DFT results

Q: What does transition-state theory on ωB97M-V//r2SCAN+rVV10 with a CCSD(T) cluster correction give for the reaction GeH4(g) + Cl* → GeH3* + HCl(g) (exchange with a surface group; the two bonds swap partners) at a surface Si atom on Cl-covered Si(001)-2×1 (2.36 nm² cell) (remark: not checked against measurements)?
A: The log10 r (r in s⁻¹ per free site), from the gas phase at 1 Torr and 400 °C is -11.0, the log10 r (r in s⁻¹ per free site), from the gas phase at 1 Torr and 600 °C is -7.7, the log10 r (r in s⁻¹ per free site), from the gas phase at 1 Torr and 800 °C is -5.6 and the log10 r (r in s⁻¹ per free site), from the gas phase at 1 Torr and 1000 °C is -4.1.

Task: estimate the transition-state theory on ωB97M-V//r2SCAN+rVV10 with a CCSD(T) cluster correction result for the reaction O-AlMe(OiPr)* + NH3 → O-Al(NH2)(OiPr)* + CH4 (co-reactant's ligand exchange; following O-H* + AlMe2(OiPr) → O-AlMe(OiPr)* + CH4; the grafted Al is bonded to one O and one OH of the surface) on α-cristobalite SiO2(101) with 4.9 single silanols per nm² (1.63 nm² cell) (remark: r2SCAN+rVV10 missed its lab check on barriers).
Answer: log10 r (r in s⁻¹ per free site), from the gas phase at 1 Torr and 100 °C -10.5, log10 r (r in s⁻¹ per free site), from the gas phase at 1 Torr and 200 °C -7.8, log10 r (r in s⁻¹ per free site), from the gas phase at 1 Torr and 300 °C -5.9, log10 r (r in s⁻¹ per free site), from the gas phase at 1 Torr and 400 °C -4.6, lg(k/s⁻¹), adsorbed state → TS, at 100 °C -9.7 and lg(k/s⁻¹), adsorbed state → TS, at 200 °C -4.9

Task: estimate the transition-state theory on rev-vdW-DF2//r2SCAN+rVV10 result for the reaction Si-H* + HfCl4 → Si-HfCl3* + HCl (ligand exchange on a hydrogen-ended surface) on H/Si0.5Ge0.5(100)-(2×1) with 1 H on every dimer atom (1.22 nm² cell) (remark: not checked against measurements; one random arrangement of the alloy; the products lie above the transition state).
Answer: log10 r (r in s⁻¹ per free site), from the gas phase at 1 Torr and 100 °C -14.5, log10 r (r in s⁻¹ per free site), from the gas phase at 1 Torr and 200 °C -11.1, log10 r (r in s⁻¹ per free site), from the gas phase at 1 Torr and 300 °C -8.8, log10 r (r in s⁻¹ per free site), from the gas phase at 1 Torr and 400 °C -7.1, lg(k/s⁻¹), adsorbed state → TS, at 100 °C -7.9 and lg(k/s⁻¹), adsorbed state → TS, at 200 °C -3.4